HfCuZn2 (Cmcm) by r2SCAN meta-GGA => mean Bader basin volume (Hf) 15.1 Å³, mean Bader basin volume (Cu) 15.2 Å³, mean Bader basin volume (Zn) 15.0 Å³
rhombohedral ScIn3S6 (No. 146) by r2SCAN meta-GGA => mean Bader basin volume (Sc) 10.3 Å³, mean Bader basin volume (In) 15.6 Å³, mean Bader basin volume (S) 27.2 Å³
monoclinic NaNp2Cl8 (No. 12) by r2SCAN+U => mean Bader basin volume (Na) 10.1 Å³, mean Bader basin volume (Np) 19.3 Å³, mean Bader basin volume (Cl) 33.1 Å³
monoclinic MgSn2Te4 (No. 12) by r2SCAN+rVV10 => mean Bader basin volume (Mg) 6.9 Å³, mean Bader basin volume (Sn) 25.4 Å³, mean Bader basin volume (Te) 39.7 Å³
cubic ZrRuIrIn (No. 216) by r2SCAN meta-GGA => mean Bader basin volume (Zr) 12.2 Å³, mean Bader basin volume (Ru) 18.6 Å³, mean Bader basin volume (Ir) 21.8 Å³, mean Bader basin volume (In) 14.9 Å³
rhombohedral CsCe2(PO4)3 (No. 167) by r2SCAN meta-GGA => mean Bader basin volume (Cs) 37.0 Å³, mean Bader basin volume (Ce) 16.2 Å³, mean Bader basin volume (P) 2.9 Å³, mean Bader basin volume (O) 18.0 Å³
orthorhombic MgGaBO4 (No. 63) by r2SCAN meta-GGA => mean Bader basin volume (Mg) 4.5 Å³, mean Bader basin volume (Ga) 8.3 Å³, mean Bader basin volume (B) 1.2 Å³, mean Bader basin volume (O) 12.2 Å³
Sr2Pt3In4 (P-62m) by r2SCAN meta-GGA => mean Bader basin volume (Sr) 19.0 Å³, mean Bader basin volume (Pt) 29.6 Å³, mean Bader basin volume (In) 21.6 Å³
hexagonal MgAu5 (No. 189) by r2SCAN meta-GGA => mean Bader basin volume (Mg) 5.6 Å³, mean Bader basin volume (Au) 19.8 Å³
hexagonal Hf6MnSn2 (No. 189) by r2SCAN meta-GGA => mean Bader basin volume (Hf) 18.1 Å³, mean Bader basin volume (Mn) 22.0 Å³, mean Bader basin volume (Sn) 29.7 Å³
monoclinic MgZn2Ga8 (No. 12) by r2SCAN meta-GGA => mean Bader basin volume (Mg) 6.5 Å³, mean Bader basin volume (Zn) 15.2 Å³, mean Bader basin volume (Ga) 19.2 Å³
monoclinic Na3GaSe3 (No. 14) by r2SCAN+rVV10 => mean Bader basin volume (Na) 10.1 Å³, mean Bader basin volume (Ga) 13.8 Å³, mean Bader basin volume (Se) 43.2 Å³
monoclinic SrTi(PO4)2 (No. 15) by r2SCAN meta-GGA => mean Bader basin volume (Sr) 17.7 Å³, mean Bader basin volume (Ti) 6.7 Å³, mean Bader basin volume (P) 2.8 Å³, mean Bader basin volume (O) 15.6 Å³
trigonal Cs3H2Br (No. 164) by r2SCAN+rVV10 => mean Bader basin volume (Cs) 42.0 Å³, mean Bader basin volume (H) 21.3 Å³, mean Bader basin volume (Br) 46.2 Å³
hexagonal Hf2PtP2 (No. 194) by r2SCAN meta-GGA => mean Bader basin volume (Hf) 13.7 Å³, mean Bader basin volume (Pt) 19.6 Å³, mean Bader basin volume (P) 19.6 Å³
triclinic GaSe2 (No. 1) by r2SCAN+rVV10 => mean Bader basin volume (Ga) 14.5 Å³, mean Bader basin volume (Se) 30.0 Å³
tetragonal Hf2NiPdCu2Al2 (No. 115) by r2SCAN meta-GGA => mean Bader basin volume (Hf) 13.3 Å³, mean Bader basin volume (Ni) 17.8 Å³, mean Bader basin volume (Pd) 22.1 Å³, mean Bader basin volume (Cu) 16.1 Å³, mean Bader basin volume (Al) 10.1 Å³
orthorhombic Ba8Sr (No. 63) by r2SCAN meta-GGA => mean Bader basin volume (Ba) 61.0 Å³, mean Bader basin volume (Sr) 82.0 Å³
Pt3GaO8 (R-3m) by r2SCAN+rVV10 => mean Bader basin volume (Pt) 12.6 Å³, mean Bader basin volume (Ga) 7.6 Å³, mean Bader basin volume (O) 11.7 Å³
tetragonal FePd5Ag2 (No. 139) by r2SCAN meta-GGA => mean Bader basin volume (Fe) 10.8 Å³, mean Bader basin volume (Pd) 15.9 Å³, mean Bader basin volume (Ag) 15.7 Å³
PdCu3Zn (C2/m) by r2SCAN meta-GGA => mean Bader basin volume (Pd) 16.2 Å³, mean Bader basin volume (Cu) 11.8 Å³, mean Bader basin volume (Zn) 11.5 Å³
orthorhombic In2Te2S (No. 44) by r2SCAN+rVV10 => mean Bader basin volume (In) 22.8 Å³, mean Bader basin volume (Te) 41.9 Å³, mean Bader basin volume (S) 34.1 Å³
orthorhombic La2NiRhGe4 (No. 38) by r2SCAN meta-GGA => mean Bader basin volume (La) 21.9 Å³, mean Bader basin volume (Ni) 14.7 Å³, mean Bader basin volume (Rh) 19.9 Å³, mean Bader basin volume (Ge) 20.4 Å³
monoclinic ThIBr3 (No. 12) by r2SCAN+rVV10 => mean Bader basin volume (Th) 21.4 Å³, mean Bader basin volume (I) 47.8 Å³, mean Bader basin volume (Br) 39.2 Å³